In the lab, Mo5Si3 (I4/mcm) shows a = 9.643, c = 4.91 Å (D8m).
Task: estimate the DFT (PBEsol) result for tetragonal Mo5Si3.
Answer: a 9.6048 Å and c lattice constant 4.871 Å

Task: estimate the DFT (r2SCAN) result for substitutional Ru on the Ta site in amorphous Cu50Ta50 (mean over sites) (remark: this method missed its lab check; a learned potential made the glass; only 2 sites gave a value; sites were chosen for an easy hop of the host's atom).
Answer: activation energy offset from tantalum self-diffusion by vacancy hopping (migration energy difference minus vacancy binding energy) 1.00 eV

Q: What does r2SCAN on r2SCAN+rVV10 geometries give for a surface O atom (bonded to H and Si, and to Zr of the adsorbate; 3.4 Å below the adsorbate-free surface's top heavy atom) beside intact adsorbed ZrCl4 on SiO2(101) (α-cristobalite, OSiMe3: 2.4 nm⁻², OH: 2.4 nm⁻²) (coverage 0.61 per nm²) (remark: one of several forms of this termination)?
A: The Bader charge on O in the ground state is -1.47 e and the Bader charge on O in the core-hole state, including the charge of the hole is -0.92 e.

Q: What does DFT (PBEsol) give for Hf-doped brookite TiO2 (1 Hf on Ti sites per 16 f.u.) (stress-free) (remark: the same calculation in r2SCAN+rVV10 missed its lab check; these methods wrongly put other TiO2 phases below rutile; the brookite cell's phonons weren't tested)?
A: The energy difference ΔE relative to the rutile structure is -42.9 meV per formula unit.

Q: What does HSE06 on r2SCAN geometries give for an H on metal at an O vacancy holding two H (charge 0) in amorphous multicomponent oxide with In, Ga and Zn cations in a mole ratio of 1:2:1 (remark: such values missed their lab check, which had only other elements; a learned potential made the glass; some sites include a lasting rearrangement of the glass)?
A: The ²H nuclear quadrupole coupling constant C_Q (mean absolute value, 8 sites) is 0.059 MHz, the ²H quadrupole coupling e²qQ/h (C_Q), smallest magnitude among 8 sites is 0.041 MHz, the largest absolute ²H quadrupole coupling constant C_Q among 8 sites is 0.080 MHz and the 1σ spread in the magnitude of C_Q(²H) across 8 sites is 0.014 MHz.

Task: estimate the DD-RSH-CAM result for Ce substituting for Zr in Hf1 O4 Zr1 (P21) (an ordered alloy) (remark: not checked against measurements).
Answer: 300 K emission peak width (FWHM) for capture of a VBM hole by the -1 charge state 0.74 eV

Task: estimate the r2SCAN + defect scattering theory result for interstitial O in Al5 Mo1 (R-3c) (remark: not checked against measurements).
Answer: orientationally averaged specific residual resistivity (dilute limit) 21.8 μΩ cm per at.%, residual resistivity increase per at.% of defects along [100], dilute limit 26.7 μΩ cm per at.% and out-of-plane (c-axis) residual resistivity per at.%, dilute limit 11.9 μΩ cm per at.%

Q: What does rev-vdW-DF2 give for the reaction Co(iPr-dad)2(g) + AlI3(g) + 2 H2(g) → CoAl(s) + 4 C2H4(g) + 4 HCN(g) + 3/2 I2(g) + 4 CH4(g) (iPr-dad: 1,4-diisopropyl-1,4-diazabutadiene) (remark: this method missed its lab check, putting depositions too far uphill)?
A: The ΔE_elec of reaction is 7.77 eV, the free energy change of the reaction at 200 °C, 1 bar of each gas is -0.12 eV, the free energy change of the reaction at 300 °C, 1 bar of each gas is -1.63 eV and the free energy change of the reaction at 400 °C, 1 bar of each gas is -3.12 eV.

Task: estimate the rev-vdW-DF2 result for the reaction Rh(CH2CCH2)* → Rh* + CH2CCH2* on Si-terminated MnP-type RhSi(011) (axes b < a < c) (remark: a much lower path may exist).
Answer: breaking Rh-C bond distance at the TS 2.93 Å, TS imaginary mode frequency with a frozen slab (absolute value) 83 cm-1, q_ads(TS), net Bader charge -1.38 e and ΔZPE‡ (forward) -0.02 eV

Task: estimate the LAK ΔSCF on r2SCAN geometries result for an O atom (neighbours Zn at 1.92 Å (which has 3 O), Ga at 1.95 Å (3 O), Zn at 2.03 Å (4 O), In at 2.33 Å (6 O); 2.22 Å from the defect) at an O vacancy holding one H (charge -1; as H on metal; the missing O was bonded to 2 In, 1 Ga and 1 Zn; nearest metals In at 2.0 Å, Zn at 2.0 Å, Ga at 2.5 Å, In at 2.6 Å and Zn at 3.1 Å) in amorphous multicomponent oxide with In, Ga and Zn cations in a mole ratio of 1:3:6 (remark: not checked against measurements; a learned potential made the glass; the structure isn't a minimum in HSE06; metals trap two of the electrons, and in HSE06 such forms are almost never as stable as charge +1; includes a lasting rearrangement of the glass; without the cell's charged background, about 0.2 eV higher per unit of positive charge).
Answer: O 1s chemical shift in binding energy, referenced to the average of all O sites in the defect-free film -0.37 eV

Task: estimate the scalar-relativistic CCSD(T) result for an isolated pair of neutral Sc and Ta atoms (lowest electronic state found, classical scattering by the repulsive part of the potential, by centre-of-mass energy) (remark: not checked against measurements; less sure, as one determinant describes the pair poorly).
Answer: diffusion cross-section Q⁽¹⁾ at E = 100 eV 4.12 Å², diffusion cross-section Q⁽¹⁾ at E = 300 eV 2.61 Å², diffusion cross-section Q⁽¹⁾ at E = 1000 eV 1.45 Å² and diffusion cross-section Q⁽¹⁾ at E = 3000 eV 0.770 Å²

Q: What does r2SCAN-D4/SMD//B3LYP-D4 give for the oxidation of the Ge–Si bond in the SiGe cluster model Ge(SiH3)(OH)2-SiH3 by ClO⁻ in water (3 further explicit waters, etchant at 1 mol/L, an alternative to the lowest path found, one-step oxidation) (remark: this method missed its lab check; ωB97M-V's barriers for Ge and SiGe are far above those from measured etch rates)?
A: The Gibbs free energy barrier at 25 °C (largest rise from the reactants or any preceding minimum) is 20.7 kJ mol⁻¹.

Q: What does PBE0-D3(BJ)//ωB97X-D3(BJ) give for the gas-phase dissociative electron attachment e⁻ + SF3Cl → SF2Cl⁻ + F (remark: not checked against measurements)?
A: The 0 K thermochemical threshold energy is 0.31 eV.

Q: What does DD-PBE0 on HSE06 geometries give for a substitutional N impurity next to a substitutional Zn impurity in diamond cubic Si (charge 0, spin 1/2, about Cs symmetry, nucleus: Si with 3 Si at 2.33 to 2.36 Å and 1 Zn at 2.39 Å, 3.87 Å from the atom with the most spin) (remark: rough, as it's sensitive to the k-mesh; the isotropic part lacks core polarization)?
A: The isotropic hyperfine constant a(²⁹Si) is 9.58 MHz and the anisotropic ²⁹Si hyperfine constant b (A∥ = a + 2b) is -1.36 MHz.

Task: estimate the ωB97M(2)//PBE0-D3(BJ) result for the gas-phase reaction Ru(Me-amd)2(CO)2 → Ru(Me-amd)(CO)2 + Me-amd (Me-amd: N,N'-dimethylacetamidinate) (remark: not checked against measurements).
Answer: molar reaction enthalpy at 298 K 330.5 kJ mol⁻¹

Task: estimate the harmonic transition-state theory on r2SCAN+rVV10//rev-vdW-DF2 result for the elementary step CHCHC* + O* → CCHC* + OH* on Ru(0001) (remark: the same calculation in rev-vdW-DF2 missed its lab check on barriers).
Answer: log10(kf/s⁻¹) at 200 °C, per site at unit coverages -5.1, log10(kf/s⁻¹) at 300 °C, per site at unit coverages -1.9, log10(kf/s⁻¹) at 400 °C, per site at unit coverages 0.4 and log10 of the site-normalized backward rate constant in s⁻¹ at unit coverages, 300 °C 5.0

Q: What does r2SCAN+rVV10 with spin–orbit coupling give for a vacancy of Se in free-standing monolayer WSe2 (2H) under 2% biaxial compression (remark: such values missed their lab check)?
A: The charge-state transition level (−/0) referenced to the VBM is 1.35 eV, the charge-state transition level (−/0) under the CBM is 0.07 eV and the (0/-1) transition level referenced to vacuum is -3.67 eV.

Task: estimate the DFT (r2SCAN) result for Al replacing Si at the coincidence interface between Si-terminated CoSi2(111) and Si-terminated 3C-SiC(111) (one solute atom per 1.10 nm², matched at 9:13 surface cells, rotated by 13.9°, SiC strained by 1.5% and 1.5%) (remark: not checked against measurements; an idealized interface, with no sites tried inside the SiC).
Answer: segregation energy at the most stable site, relative to a substitutional site in bulk CoSi2 (negative = favorable segregation) -0.37 eV

Q: What does HSE06 + Boltzmann transport with a constant mean free path give for Ge1 Os1 Sc1 (P-62m) (r2SCAN structure) (remark: the same calculation in r2SCAN missed its lab check; may not be converged; so anisotropic that a polycrystal's value can lie far from the mean; numerically unsure, as it hardly conducts in one direction)?
A: The apparent carrier density 1/(e·abs(⟨RH⟩)) at 295 K is 0.284 ×10²² cm⁻³.

Q: What does r2SCAN+rVV10 give for Cr-substituted wurtzite AlN (4.17% cation-site substitution) (stress-free, one quasi-random Al46Cr2N48 cell) (remark: this method missed its lab check)?
A: The in-plane optical dielectric constant (perpendicular to c) is 4.42 and the ε∞,∥ is 4.61.

Task: estimate the DFT (r2SCAN) result for an ordered alloy with Ti on 1 of 16 Ge sites in Ge (Fd-3m) (neutral Ge15Ti cell of symmetry F-43m, in tension along [111], other stresses relaxed).
Answer: separation of the neighboring germanium atoms pulled apart most under tensile loading to 12.5% strain 2.752 Å, separation of the neighboring germanium atoms pulled apart most under tensile loading to 15% strain 2.832 Å, separation of the neighboring germanium atoms pulled apart most under tensile loading to 17.5% strain 2.933 Å, separation of the neighboring germanium atoms pulled apart most under tensile loading to 18.6% strain 2.985 Å and separation of the neighboring germanium atoms pulled apart most under tensile loading to 20% strain 3.063 Å

Task: estimate the PBEsol + non-self-consistent spin-orbit coupling on rescaled r2SCAN geometries result for a free-standing [110] NW (diameter 0.98 nm) of Al1 Ir1 (Pm-3m) (24 atoms per repeat, as Al12Ir12, 300 K, current along the wire) (remark: not checked against measurements).
Answer: ballistic conductance 4.93 G₀, Sharvin conductance per unit area 0.504 ×10¹⁵ S/m², ratio of ballistic conductance per cross-sectional area to that of the bulk 1.64 and CRTA conductivity divided by the bulk value at identical τ 0.798

Task: estimate the RPBE//r2SCAN+rVV10 result for the reaction HCl(g) → HCl(surface, split or whole) on rearranged form of amorphous Si3N4 with NH2 and NH, after adsorbing 6.9 HCl per nm² (1.16 nm² cell) (remark: not checked against measurements; a rebuilt layer, which a real surface needn't reach; its edge-sharing tetrahedra may be unusually reactive; one patch of a glass that a learned potential made).
Answer: mean energy change of the reaction on going from zero to this coverage -0.91 eV and average ΔE of reaction over the coverage range from 5.2 per nm² to the present coverage -0.52 eV

Task: estimate the rev-vdW-DF2//r2SCAN+rVV10 result for the reaction MoO2Cl2 → MoO2Cl* + Cl* at a full inhibitor layer of bis(dimethylamino)dimethylsilane (bound by SiMe2(NMe2)2 → SiC4H12N* + C2H6N*; 1.3 per nm²) on pristine W(110) (1.48 nm² cell) (remark: not checked against measurements; other bonds change too).
Answer: ΔEr for forming the adsorbed products from the non-interacting reactants -3.83 eV

Q: What does optB88-vdW//r2SCAN+rVV10 give for the reaction O-H* + MoOF4 → O-MoF4(OH)* on amorphous HfO2 with 6.7 OH/nm² (1.19 nm² cell) (remark: r2SCAN+rVV10 missed its lab check on barriers; a higher saddle may lie on the way; one patch of a glass that a learned potential made; other bonds change too; the saddle may be that of another motion)?
A: The apparent activation energy relative to the separated reactants is -0.86 eV.

Q: What does rev-vdW-DF2 give for the TiBr4* + AlCl3* ⟶ AlBrCl3* + TiBr3* step at the Al-terminated γ-TiAl (110) slab (remark: close to its periodic image, so may depend on the cell's size; further bonds break past the saddle)?
A: The breaking Ti-Br bond distance at the TS is 3.98 Å, the dTS(Br-Al), forming bond is 3.11 Å, the TS imaginary mode frequency with a frozen slab (absolute value) is 52 cm-1, the q_ads(TS), net Bader charge is -2.95 e and the ΔZPE‡ (forward) is -0.01 eV.

Task: estimate the r2SCAN+rVV10 result for a substrate-free ZrO2 film with a thickness of 8 cation layers, cut parallel to the (101) plane of the polar Pca21 crystal (polar axis c, with 3 HCl taken up on each face per 37 Å² cell) (remark: not checked against measurements; it may have no barrier to the lower form; sensitive to the arrangement of H; only metastable).
Answer: difference in vacuum energy level, positively poled face minus negatively poled face -0.38 eV and ionization energy shift with respect to the bare film (referenced to the bulk band edge, average of both faces) 2.02 eV

Task: estimate the HSE06 on r2SCAN geometries result for an O atom (bonded to 1 In, 1 Ga and 2 Zn at 1.88 to 2.22 Å) in amorphous In-Ga-Zn oxide (In:Ga:Zn = 4:1:1) (defect-free, quenched sample 4) (remark: such values missed their lab check; a learned potential made the glass).
Answer: C_Q(¹⁷O) -3.46 MHz

Q: What does transition-state theory with Eckart tunneling on PW6B95-D3(BJ)//ωB97X-D3(BJ) give for Al(CH3)2Cl + SiH2 → Al(SiH2Cl)(CH3)2 (insertion, gas phase) (remark: the same calculation in ωB97M-V missed its lab check on rates; in ωB97M-V at 300 °C it's limited by collisions, so only an upper bound; overstated, as the saddle lies below the reactants; may be far slower at low pressure)?
A: The log₁₀ of the rate coefficient in cm³ molecule⁻¹ s⁻¹ at 100 °C in the high-pressure limit is -9.3, the log₁₀ of the rate coefficient in cm³ molecule⁻¹ s⁻¹ at 200 °C in the high-pressure limit is -9.3, the log₁₀ of the rate coefficient in cm³ molecule⁻¹ s⁻¹ at 300 °C in the high-pressure limit is -9.2 and the log₁₀ of the rate coefficient in cm³ molecule⁻¹ s⁻¹ at 400 °C in the high-pressure limit is -9.2.

Task: estimate the transition-state theory with Eckart tunneling on ωB97M-V//ωB97X-D3(BJ) result for the gas-phase reaction Al(CH3CH(CH3)O)(CH3)2 + Si(OCH3)(OSiH3)3 → Al(OSi(OSiH3)3)(CH3CH(CH3)O)(CH3) + C2H6 (second reactant: a molecular model of a methoxy group; surface modeled: silica) (remark: not checked against measurements).
Answer: log10(k∞/k_coll) at 100 °C -31.2, log10(k∞/k_coll) at 200 °C -26.6, log10(k∞/k_coll) at 300 °C -23.5 and log10(k∞/k_coll) at 400 °C -21.2

Task: estimate the ωB97M-V//ωB97X-D3(BJ) result for the gas-phase dissociative ionization e⁻ + Se(iPr)Cl → Se(iPr) + Cl⁺ + 2 e⁻ (remark: not checked against measurements).
Answer: 0 K thermochemical threshold energy 15.70 eV

Q: What does optB88-vdW//r2SCAN+rVV10 give for MoCl5 adsorbed on a full inhibitor layer of thiophene (bound by thiophene → C4H3S* + ½ H2; 3.9 per nm²) on clean (100) surface of TiN (1.78 nm² cell) (remark: not checked against measurements)?
A: The non-dissociative adsorption energy (negative if bound) is -2.46 eV.